First-principles data

Crystal; Symmetry; Method; Plasma frequency [eV]; Rms Fermi velocity [×10⁵ m/s]; Resistivity times mean free path [×10⁻¹⁶ Ω m²]; Lowest plasma frequency [eV]; Highest plasma frequency [eV]; Resistivity times mean free path along best axis [×10⁻¹⁶ Ω m²]
Pd3Pt2Zn3; Immm; r2SCAN meta-GGA; 5.40; 6.99; 12.6; 4.89; 6.26; 9.74
Pd7AuP2; I4/mmm; r2SCAN meta-GGA; 4.43; 4.67; 13.7; 4.30; 4.49; 12.9
LaNiN3; Cmmm; r2SCAN meta-GGA; 1.55; 3.46; 82.6; 0.83; 2.29; 44.4
Y6PtSe4; Cmcm; r2SCAN meta-GGA; 2.24; 3.54; 36.8; 1.96; 2.61; 28.1
Ca2HfNbN4; P2/m; r2SCAN meta-GGA; 4.13; 6.07; 18.1; 3.68; 4.59; 14.9
Cs2Tl3Sb; C2/c; r2SCAN meta-GGA; 2.13; 4.45; 55.6; 0.46; 3.56; 21.0
TiTa5W6; Immm; r2SCAN meta-GGA; 6.79; 5.74; 6.76; 6.37; 7.54; 5.55
Co2TiIn; P4/mmm; r2SCAN meta-GGA; 3.50; 3.68; 16.5; 2.24; 3.98; 13.0
MgZn4Al; Immm; r2SCAN meta-GGA; 9.37; 13.9; 8.02; 8.69; 10.26; 6.74
Ta4Mo3Cr; P4/mmm; r2SCAN meta-GGA; 6.45; 5.96; 7.74; 5.14; 7.02; 6.53
Ni5PtTe12; C2/m; r²SCAN+rVV10; 3.01; 4.28; 25.5; 2.79; 3.17; 23.6
Ti2Nb5Mo; I4/mmm; r2SCAN meta-GGA; 5.59; 3.91; 6.54; 4.49; 6.07; 5.55